| Formula | Case | Functional | Remark | Fermi contact term for ⁶⁹Ga [MHz] | Anisotropic part (A∥ − a$_{iso}$)/2 of the ⁶⁹Ga hyperfine interaction [MHz] |
|---|---|---|---|---|---|
| wurtzite gallium(III) nitride | $\mathrm{In_{Ga}}$–$\mathrm{Mn_{Ga}}$ complex, charge -1, spin 5/2, about Cs symmetry, nucleus: Ga with 4 N at 1.89 to 1.96 Å, 3.24 Å from the atom with the most spin, mean of 2 alike | PBEsol on HSE06 geometries | the isotropic part lacks core polarization | 14.4 | 0.62 |